Calculated properties

Compound; Space group; System; Theory; Result
RhRuTiTl; No. 216; on the lattice of TiRuRhAl; GGA-PBEsol; "C44 149.4 GPa; Hill-averaged Poisson ratio 0.361; speed of sound (longitudinal, polycrystalline) 6.134 km s⁻¹; S-wave velocity of the polycrystalline material 2.861 km s⁻¹; Debye temperature derived from elastic moduli 401.4 K"
wolframite-type MnMoO4; No. 13; -; MS-PBEl; maximum local spin moment 4.416 μ_B
Na6O7Si2; No. 13; +2% biaxial strain in the (001) plane; HSE; calculated VBM–CBM gap 5.0 eV
CO2; No. 136; -; GLLB-SC; calculated smallest direct gap 11.52 eV
AlCo2Cu2Ti3; No. 25; -; PET-OMat-S (machine-learned potential); "Hill shear modulus 41.55 GPa; VRH Young's modulus 112.8 GPa; Hill-averaged Poisson ratio 0.357; speed of sound (longitudinal, polycrystalline) 5.436 km s⁻¹; S-wave velocity of the polycrystalline material 2.564 km s⁻¹; Debye temperature derived from elastic moduli 359.5 K"
AuCa2ClO2; No. 166; +2% biaxial strain in the (0001) plane; MS0; "total energy per atom referenced to zero strain 5.550 meV per atom; ⟨σ_∥⟩ (tension positive) 2.378 GPa"
Cu2Sn2Y; No. 129; +2% biaxial strain in the (001) plane; HSE12s; volume per atom 21 Å3/atom
Pd3NiCu2; P4/mmm; -; PBEsol+SOC; "average DOS within approximately ±0.2 eV of the Fermi level 0.869 states/eV per atom; maximum local spin moment 0.836 μ_B; maximum absolute m_orb over all atomic sites 0.096 μ_B"
AgTlSiSe4; I-4; -; PET-OMAD-S (machine-learned potential); K_0 31 GPa
FeH6Mg2; No. 225; +6.75% shear strain between [110] and [001]; GW (G0W0 from PBE); calculated VBM–CBM gap 2.9 eV
NaBe2Zn2P3; R3m; R3m order with 67% unlike pairs; HSE; "median photon energy of the optical transitions 5.319 eV; total energy with respect to the R-3m configuration with 67% unlike-atom pairs -35.39 meV per atom"
Ba2P3Pd3; No. 71; on the lattice of Ba2Pd3As3; r²SCAN; average DOS within approximately ±0.4 eV of the Fermi level 0.373 states/eV per atom